Calculations on ordered KI0.25Br0.5Cl0.25 in I4/mmm with WC yield a calculated energy gap of 3.85 eV.
Calculations on a BeZn2S2Se(010) slab in Imm2 (t_film = 22.2 Å) with PBE0@PBE yield a calculated energy gap of 4.43 eV.
With DFT (LDA), we obtain for an ordered GaP0.5As0.25Sb0.25(010) slab in Cm (t_film = 4.0 Å) a calculated energy gap of 1.50 eV.
With DFT-PBEsol, we obtain for an ordered W0.5Mo0.5N(11-20) slab in P3m1 (t_film = 4.4 Å) a calculated energy gap of 0.00 eV.
Calculations on AgInTeSe in Pmm2 with DFT-PBEsol yield a calculated energy gap of 0.00 eV.
Calculations on a (111) film of Rh (about 9 Å thick, with Cu for the outermost Rh) with revPBE yield a calculated energy gap of 0.00 eV.
Calculations on the (110) surface of zinc-blende AlAs in F-43m (16.2 Å film) with DFT-HSE06 yield a calculated energy gap of 1.73 eV. In the lab, bulk AlAs (F-43m) shows a band gap of 2.16 eV (approximate).
With r2SCANh, we obtain for Li4Sc2BiSbS8 in P-1 a calculated energy gap of 1.90 eV.
Calculations on Sr6SnPbO2 in Fm-3m with DFT-HSE06 yield a calculated energy gap of 0.20 eV.
Calculations on a zinc-blende CuCl(110) slab (t_film = 5.6 Å) with DFT-PBEsol yield a calculated energy gap of 1.43 eV. Measurements on bulk CuCl (F-43m) find a band gap of 3.3 eV (approximate).
Calculations on the (0001) surface of β-Ge3N4 in P63/m (7.7 Å film) with DFT-HSE06 yield a calculated energy gap of 1.98 eV.
Calculations on an ordered AlP0.8As0.2(11-20) slab in R3m (t_film = 3.9 Å) with DFT (LDA) yield a calculated energy gap of 2.19 eV.
Calculations on ordered W0.25Mo0.75Te1.25Se0.75 in Pm with HSE06@PBE yield a calculated energy gap of 1.23 eV.
With HSE06@PBE, we obtain for the (110) surface of AlN in F-43m (6.2 Å film) a calculated energy gap of 3.76 eV. Experiment gives bulk AlN (zincblende, F-43m) a band gap of 5.34 eV.
With DFT (LDA), we obtain for HfNbV2O8 in Pmmm a calculated energy gap of 0.00 eV.
Calculations on KTlBr2 in P-3m1 with DFT-PBEsol yield a calculated energy gap of 3.06 eV.
With DFT-PBEsol, we obtain for the (11-20) surface of In2NAs in R3m (7.7 Å film) a calculated energy gap of 0.33 eV.
With DFT (LDA), we obtain for TaSnS3Se in Pm a calculated energy gap of 0.00 eV.
With DFT-PBE, we obtain for the (110) surface of FePt2Hg in P4/mmm (4.1 Å film) a calculated energy gap of 0.00 eV.
Calculations on BaPbGe2O6 in P4/mmm with revPBE yield a calculated energy gap of 0.00 eV.
Calculations on VSnH in P-6m2 with DFT-PBEsol yield a calculated energy gap of 0.00 eV.
Calculations on a (010)-oriented film of FeNiB2 (thickness ≈ 7 Å, indices referred to the ordered cell, Pd substituted for the outermost Fe) with DFT-PBEsol yield a calculated energy gap of 0.00 eV.
Calculations on w-BN in P63mc with HSE06@PBE yield a calculated energy gap of 6.62 eV. In the lab, BN (phase not stated) shows a band gap of 6.4 eV (300 K, indirect).
Calculations on zinc-blende AlP with DFT-PBE yield a calculated energy gap of 1.63 eV. As measured, it has a band gap of 2.43 eV (zincblende, 300 K, indirect).
Calculations on a (110)-oriented film of SiS2 (about 14 Å thick, with tellurium in place of the outermost sulfur) with DFT-PBE yield a calculated energy gap of 1.67 eV.
With DFT (LDA), we obtain for ThCu2Si2 in I4/mmm a calculated energy gap of 0.00 eV.
Calculations on a sheet of Mo2SeSTe2 with GLLB-SC yield a calculated energy gap of 1.67 eV.
With r2SCAN+D3(BJ), we obtain for Sn2AsPCl2 in Pm a calculated energy gap of 1.83 eV.
With HSE06@PBE, we obtain for a HfSnO4(100) slab in Cmmm (t_film = 10.2 Å) a calculated energy gap of 2.86 eV.
With PBE0@PBE, we obtain for a GaInO3(0001) slab in R-3 (t_film = 18.8 Å) a calculated energy gap of 4.00 eV. Experiment gives bulk GaInO3 (β-Ga2O3 type, C2/m) a band gap of 3.3 eV (approximate).
With DFT-PBE, we obtain for BaSO3 in P21/m a calculated energy gap of 4.38 eV.
Calculations on Mg2OsH6 in Fm-3m with SCAN yield a calculated energy gap of 3.74 eV.